First-principles data

CoSi₂ [#225], freestanding 3.07 nm thick membrane with (111) surface orientation, made, conduction along [10-1] at 300 K, partitioned by atomic-sphere projection weights, slab of 30 atomic layers cleaved to leave Si 0.77 Å above the underlying Co plane on each face, ordered array of 8.2 O adatoms per nm² on the upper face
functional: r²SCAN
share of the ballistic conductance (layer 30 from the top, Si): 1.8 %

the gas-phase protolysis GeH4 + HI → GeH3I + H2
functional: ωB97X-D3(BJ)
Ge-H distance (reacting bond in the first reactant): 1.53 Å
Ge-H Mayer bond order (reacting bond in the first reactant): 0.96
Hirshfeld charge on the Ge in the first reactant: 0.24 e
H-I distance (reacting bond in the second reactant): 1.61 Å
H-I Mayer bond order (reacting bond in the second reactant): 0.99

wet-etch step in which aqueous OH⁻ and N(CH₃)₄⁺ together break the Si-O bond of the SiO₂ model Si(OSiH₃)(OH)₂-OSiH₃, 3 extra explicit H2O, [preassociated etchant] = 1 M, associative mechanism
functional: r2SCAN-D4/SMD//B3LYP-D4
remark: this method missed its lab check
Gibbs energy barrier at 25 °C (largest rise from the reactants or any minimum reached first): 57.8 kJ/mol
log10 of the Eyring rate per bond in s⁻¹ (25 °C, 1 mol/L of preassociated etchant): 2.7

a-SiO₂ with an OH site density of 4.1 sites/nm², reaction O-H* + MoO2Cl2 → O-MoO2Cl* + HCl at a full inhibitor layer of (dimethylamino)trimethylsilane (bound by SiMe3(NMe2) + H* → SiC3H9* + C2H7N; 2.8 per nm²), less one molecule per cell,, 1.45 nm² surface unit cell, gas-phase pressure of 10 Pa
functional: transition-state theory on rev-vdW-DF2//r2SCAN+rVV10
remark: not checked against measurements; one patch of a glass that a learned potential made; the slab has a lower form; with estimated vibrations
log10 of the net rate per site in s⁻¹, ignoring competing reactions (250 °C): -3.6
log10 of the net rate per site in s⁻¹, ignoring competing reactions (400 °C): -2.9
log10 of the net rate per site in s⁻¹, ignoring competing reactions (550 °C): -2.3

layered hexagonal (held flat) AlN with Sc on 45.8% of the cation sites, stress-free, one quasi-random Al26Sc22N48 cell
functional: r²SCAN
lattice constant a: 3.487 Å
lattice constant c: 4.334 Å

Pd₂Si [#189], Pdᵢ
functional: r2SCAN + transition-state theory with r2SCAN vibrations
remark: this method missed its lab check on diffusion in compounds; the vibrations may not be converged with the k-points; the crystal distorts easily, so it may depend on the cell; may be far off, as the crystal is nearly unstable
log10 of the defect's own diffusion coefficient in cm²/s at 300 °C (in the basal plane): -4.8

gaseous MoCp(CO)(NO), name: carbonyl(cyclopentadienyl)(nitrosyl)molybdenum
functional: binary-encounter-Bethe (BEB) theory on Hartree-Fock orbitals with an ωB97M-V threshold
remark: not checked against measurements; its ionization threshold is unsure; Hartree-Fock's electronic state may differ from DFT's
peak total electron-impact ionization cross section: 21.2 Å²
electron energy at the peak of the ionization cross section: 79 eV

BN [F-43m], Ta on B's site, with the pure elements as reservoirs
functional: HSE
remark: a hybrid suits this metal reservoir poorly; not checked against measurements
formation energy with Fermi level in mid gap: 10.45 eV
most stable charge with Fermi level in mid gap: 1 e
formation energy with Fermi level at valence band top (charge +2): 5.11 eV
formation energy with Fermi level at valence band top (charge +1): 7.56 eV
formation energy with Fermi level at valence band top (charge 0): 11.49 eV

dissociative electron attachment to gas-phase InCl₃(CO) yielding InCl₂(CO)⁻ + Cl
functional: CCSD(T)//ωB97X-D3(BJ)
remark: not checked against measurements
thermochemical threshold energy at 0 K: 0.57 eV

surface reaction Al(N(CH₃)₂)2(Me-amd)(ads) → Al(N(CH₃)₂)(Me-amd)(ads) + N(CH₃)₂(ads) on Al/Co-terminated CoAl(110), Me-amd: N,N'-dimethylacetamidinate
functional: harmonic transition-state theory on rev-vdW-DF2
remark: this method missed its lab check on barriers; the program warned about an electronic state; a lower path, on which other bonds change too, may exist
log10 of the forward rate constant in s⁻¹ (200 °C): 6.3
log10 of the forward rate constant in s⁻¹ (300 °C): 7.3
log10 of the forward rate constant in s⁻¹ (400 °C): 8.1
log10 of the backward rate constant in s⁻¹ (300 °C, per site at unit coverages): -0.2
log10 of the reaction probability per collision from the gas (300 °C): 0.0

HfO₂ (polar orthorhombic, No. 29) doped with Sc on 6.25% of cation sites and F on 3.12% of anion sites, fully relaxed at zero stress, one Hf₃₀Sc₂O₆₂F₂ special quasirandom structure, uniform switching path that exchanges the polar and spacer layers
functional: GGA-PBEsol
remark: not checked against measurements; another path to the same state is lower
switching barrier: 99.8 meV per formula unit

gaseous InMe2(NMe3), name: dimethyl(trimethylamine)indium
functional: binary-encounter-Bethe (BEB) theory on Hartree-Fock orbitals with an ωB97M-V threshold
remark: not checked against measurements
electron-impact ionization rate coefficient (Maxwellian electrons, kT = 2 eV): 1.7e-15 m³/s
electron-impact ionization rate coefficient (Maxwellian electrons, kT = 3 eV): 7.8e-15 m³/s
electron-impact ionization rate coefficient (Maxwellian electrons, kT = 5 eV): 3.5e-14 m³/s
electron-impact ionization rate coefficient (Maxwellian electrons, kT = 10 eV): 1.5e-13 m³/s

a-In–Ga–Zn–O with cation ratio In:Ga:Zn = 3:1:1, O atom (of those within 4 Å) whose 1s level changes most at an O vacancy holding two H (charge 0)
functional: LAK on r2SCAN geometries
remark: such values missed their lab check; a learned potential made the glass
size of the quadrupole coupling C_Q of ¹⁷O (mean over 4 sites): 3.95 MHz
size of the quadrupole coupling C_Q of ¹⁷O (lowest of 4 sites): 2.62 MHz
size of the quadrupole coupling C_Q of ¹⁷O (highest of 4 sites): 5.36 MHz
scatter (1σ) of the size of the quadrupole coupling C_Q of ¹⁷O (over 4 sites): 1.38 MHz

sinoite (Si₂N₂O), Hᵢ-v_{N} pair, charge -2, atom: Si with 1 H at 1.56 Å, 1 O at 1.78 Å, 2 N at 1.93 to 2.01 Å and 2 Si at 2.35 to 2.38 Å, 1.1 Å from the defect
functional: PBEsol ΔSCF on r2SCAN geometries
remark: such values missed their lab check; the frozen core may make Si's shifts 10 to 20% too large
core-level Si 2p binding-energy shift (relative to the perfect crystal): -2.94 eV

reaction cyclo[C(CH2CH3)(SiH)CHCHCHCH]* → cyclo[C(CH2CH3)(Si)CHCHCHCH]* + H* on Ni/Si-terminated NiSi(010) (axes b < a < c)
functional: rev-vdW-DF2
remark: this method missed its lab check
activation barrier from the adsorbed reactant: 0.41 eV

amorphous Ga2O3, Ga atom (neighbours O at 1.82, 1.86 and 1.93 Å; nearest metal Ga at 2.78 Å; 1.76 Å from the defect) with the most spin in its sphere at an O vacancy (charge +1; the missing O was bonded to 2 Ga; nearest metals Ga at 1.8 Å, Ga at 1.9 Å, Ga at 2.6 Å, Ga at 3.6 Å and Ga at 3.6 Å)
functional: HSE06 on r2SCAN geometries
remark: not checked against measurements; a learned potential made the glass; the structure isn't a minimum in HSE06; this method's Ga and In couplings were 30 to 70% too small in two measured radicals; the isotropic part lacks core polarization; this form is never the stable one in HSE06
isotropic ⁶⁹Ga hyperfine coupling: 2072 MHz
principal ⁶⁹Ga hyperfine value (smallest in size): 1993 MHz
principal ⁶⁹Ga hyperfine value (middle in size): 1994 MHz
principal ⁶⁹Ga hyperfine value (largest in size): 2230 MHz

gas-phase dissociative ionization e⁻ + InCl2(OEt) → InCl2 + OEt⁺ (rearranged) + 2 e⁻
functional: PBE0-D3(BJ)//ωB97X-D3(BJ)
remark: not checked against measurements
thermochemical threshold energy at 0 K: 9.07 eV

gas-phase reaction Sn(Me-amd)2 + H2O → Sn(OH)(Me-amd) + HMe-amd, Me-amd: N,N'-dimethylacetamidinato
functional: r2SCAN-D4//PBE0-D3(BJ)
remark: not checked against measurements; the saddle lies below the separated products; the reactants first form a complex; the barrier from the reactants' complex may be much higher
activation enthalpy at 298 K (one step, from separated reactants): -32.9 kJ/mol

zincite (ZnO), Taᵢ, best-case growth conditions for incorporation, μ_Ta = -2.73 eV with the elemental standard state as zero
functional: r2SCAN with HSE06 band edges
remark: a lower state may be missing; an unsure finite-size correction; not checked against measurements
formation energy with Fermi level at valence band top (charge +5): -5.03 eV
formation energy with Fermi level in mid gap: 1.33 eV

wurtzite AlN [#186], Al_{N}, charge +2, atom: N with 5 Al at 1.92 to 2.08 Å, 2.1 Å from the defect
functional: r²SCAN
remark: leaves out electrons in basins with no nucleus
Bader charge of N (ground state): -2.48 e
change in the Bader charge of N (from the perfect crystal): -0.08 e

polar o-ZrO₂ with 6.25% of the cations replaced by Cd and 3.12% of the O sites left vacant as compensation, zero stress, single Zr₃₀Cd₂O₆₂ SQS, homogeneous polarization switching via the tetragonal phase
functional: HSE06 on r2SCAN+rVV10 geometries
calculated band gap (at the transition state): 4.90 eV

monoclinic HfO₂ [#14], Ag_{Hf}, N↑ − N↓ equivalent to 0 μB at q = +1 and 1 μB at q = 0
functional: DD-r2SCAN
remark: one charge is never the lowest (negative U); such values missed their lab check
relaxation energy (charge 0, from the geometry of charge +1): 1.69 eV

gas-phase reaction Al(CH3)2I → Al(CH3)2 + I
functional: a collision-limit estimate on ωB97M-V//PBE0-D3(BJ) with Lindemann falloff
remark: not checked against measurements
log10 of an upper bound on the rate constant in s⁻¹ (300 °C, in 100 Pa of N2): -16.6

atomic Li incorporated interstitially in silicon-rich a-SiN:H ([H] = 13 at.%), q = +1, midgap Fermi level, mean over the most stable site in each supercell
functional: DD-PBE0 on r2SCAN geometries
remark: not checked against measurements; the glass is a bond-switching model
solution energy (against a free Li atom): -2.59 eV